Calculated properties

HSE06 hybrid DFT run on monoclinic zirconium oxide, Y replacing Zr adjacent to N replacing O, charge -1, spin 1/2, on the O site with 4 Zr at a mean 2.21 Å, about C1 symmetry, nucleus: Zr with 6 O at 2.07 to 2.25 Å and 1 N at 2.25 Å, 2.25 Å from the atom with the most spin (remark: this charge is never the stable one; the isotropic part is numerically unsure by about 3 MHz; the isotropic part lacks core polarization) finished: smallest-magnitude principal value of the ⁹¹Zr hyperfine tensor = 9.38 MHz, A(⁹¹Zr) principal value (middle in magnitude) = 10.1 MHz, largest-magnitude principal value of the ⁹¹Zr hyperfine tensor = 12.0 MHz